First-principles data

crystal & space group & case & functional & result \\
\hline
one V atom on free-standing monolayer 1H-MoSe2 with a vacancy of one Mo and all its six Se neighbours & - & where it lands & r2SCAN+rVV10 & V Bader charge 1.21 e; atomic moment of vanadium by Hirshfeld analysis 2.21 Bohr magnetons; net magnetic moment (spin) 5 Bohr magnetons; distance of closest approach between V and Se atoms 2.47 angstrom; distance of closest approach between V and Mo atoms 3.02 angstrom \\
Mo2N & I4_1/amd & interstitial vanadium diffusion & DFT-r2SCAN & Bader charge of V in the lowest-energy configuration 0.80 e; magnetic moment of the vanadium atom in the minimum-energy configuration 0 Bohr magnetons; relaxation volume Ω_rel of the lowest-energy state 17.7 Å3; d_min(V-N) in the lowest-energy configuration 1.97 angstrom; d_min(V-Mo) in the lowest-energy configuration 2.12 angstrom \\
HfN & Fm-3m & V on Hf's site & DFT-r2SCAN & net Bader charge of vanadium 1.41 e; magnetic moment on the V atom 1.98 Bohr magnetons; relaxation volume -3.1 Å3; shortest vanadium-nitrogen distance 2.25 angstrom \\
NiSi & Pnma & interstitial vanadium diffusion, b is the shortest and c the longest lattice vector & DFT-r2SCAN & Bader charge of V in the lowest-energy configuration 0.92 e; magnetic moment of the vanadium atom in the minimum-energy configuration 0.86 Bohr magnetons; relaxation volume Ω_rel of the lowest-energy state 17.9 Å3; d_min(V-Si) in the lowest-energy configuration 2.39 angstrom; d_min(V-Ni) in the lowest-energy configuration 2.47 angstrom \\